Calculated properties

According to DFT-r2SCAN, Cr3Ir2Au2 in I4/mmm has a formation enthalpy of -0.15 eV atom⁻¹.
At the DFT-r2SCAN level, Ac2Hf2O7 in Fd-3m shows a formation enthalpy of -3.81 eV atom⁻¹.
According to DFT-r2SCAN, yttrium monosilicide (YSi) in Cmcm, #63 has a formation enthalpy of -0.87 eV atom⁻¹.
According to DFT-r2SCAN, Th₂MoTc₂CoSi₄ in Ibam, #72 has a formation enthalpy of -0.62 eV atom⁻¹.
At the DFT-HSE06 level, strontium peroxide (SrO₂) in C2/c, #15 shows a formation enthalpy of -1.93 eV atom⁻¹. In the lab, SrO2 (I4/mmm) shows a formation enthalpy of -641.42 kJ/mol (298 K).
At the r²SCAN+rVV10 level, Ba10Au3I17 in P21/m shows a formation enthalpy of -1.86 eV atom⁻¹.
At the r²SCAN+rVV10 level, Zn15GeTe16 in I-43m shows a formation enthalpy of -0.47 eV atom⁻¹.
According to DFT-r2SCAN, Ba₇In₄HfTa₄O₂₄ in R3m, #160 has a formation enthalpy of -2.99 eV atom⁻¹.
At the DFT-r2SCAN level, Hg₂ZnBeS₄ in I4̄, #82 shows a formation enthalpy of -0.64 eV atom⁻¹.
According to DFT-r2SCAN, ZrNbFe₃Rh in P6̄m2, #187 has a formation enthalpy of -0.21 eV atom⁻¹.
According to HSEsol, RhSnCl5 in P21/c has a formation enthalpy of -0.98 eV atom⁻¹.
According to DFT-r2SCAN, SrBi₂O₆ in P3̄1m, #162 has a formation enthalpy of -1.49 eV atom⁻¹.